DFT results

PET-OMat-S (machine-learned potential) gives Mn$_2$Pt$_3$Zn (P$\bar{3}$m1) (remark: not the ground state) an elastic constant C11 of 240.9 GPa, an elastic constant C12 of 142.5 GPa, an elastic constant C13 of 95.03 GPa, an elastic constant C33 of 287.2 GPa and an elastic constant C44 of 2.00 GPa.
SevenNet-l3i5 (machine-learned potential) predicts that FeGa$_{12}$ (Im$\bar{3}$) has an elastic constant C11 of 45.04 GPa, an elastic constant C12 of 59.42 GPa and an elastic constant C44 of -0.71 GPa.
PET-OMat-S (machine-learned potential) predicts that barium sulfide (P6$_3$mc) (remark: doubtful: the cell is unstable against strain in DFT) has an elastic constant C11 of 36.25 GPa, an elastic constant C12 of 48.28 GPa, an elastic constant C13 of 8.03 GPa, an elastic constant C33 of 35.53 GPa and an elastic constant C44 of 9.97 GPa.
PET-OMat-S (machine-learned potential) predicts that MgZnPb (P6$_3$/mmc) has an elastic constant C11 of 31.53 GPa, an elastic constant C12 of 64.26 GPa, an elastic constant C13 of 22.92 GPa, an elastic constant C33 of 73.84 GPa and an elastic constant C44 of -1.71 GPa.
PBEsol+D3 predicts that NaClF (I4/mmm) (remark: doubtful: the cell is unstable against strain in DFT) has an elastic constant C11 of 70.73 GPa, an elastic constant C12 of 10.38 GPa, an elastic constant C13 of 13.94 GPa, an elastic constant C33 of 95.87 GPa and an elastic constant C44 of -5.75 GPa.
PET-OMat-S (machine-learned potential) predicts that B4NP2Sb (P3m1) has an elastic constant C11 of -370.4 GPa, an elastic constant C12 of 713.1 GPa, an elastic constant C13 of 57.64 GPa, an elastic constant C33 of 395.7 GPa and an elastic constant C44 of 5.70 GPa.
MACE-MPA-0 (machine-learned potential) gives Hf$_3$Ir (Pm$\bar{3}$n) an elastic constant C11 of 202.9 GPa, an elastic constant C12 of 111.1 GPa and an elastic constant C44 of -57.57 GPa.
MACE-MPA-0 (machine-learned potential) predicts that Ni5Cu4Sn2Sb (P3m1) has an elastic constant C11 of 202.5 GPa, an elastic constant C12 of 116.6 GPa, an elastic constant C13 of 83.91 GPa, an elastic constant C33 of 233.1 GPa and an elastic constant C44 of 11.23 GPa.